Within PBEsol+U, Cu2MgO3 (space group Pmmn, #59) is found to have an ε(0) of 14. Within r2SCAN with spin–orbit coupling, holes in CoP3 (space group Im-3) (remark: The undoped crystal's own electrons and holes change the coefficient by 10 μV/K or more up to 10¹⁹ per cm³ at 300 K, up to 10¹⁹ at 600 K and up to 10²⁰ at 900 K, and the second set's often at heavier doping and lower temperature too. Those values hang on the overlap, and on giving electrons and holes the same relaxation time. r2SCAN can close a real gap. HSE06 gives these bands a gap of 0.17 eV) is found to have a Seebeck coefficient S at T = 900 K and doping concentration 1e+18 cm⁻³ of 12 μV/K, a Seebeck coefficient S at T = 900 K and doping concentration 1e+19 cm⁻³ of 18 μV/K and a Seebeck coefficient S at T = 900 K and doping concentration 1e+20 cm⁻³ of 56 μV/K.